[r2SCAN meta-GGA] CoH2Ni in Pmma: formation energy = 0.09 eV per atom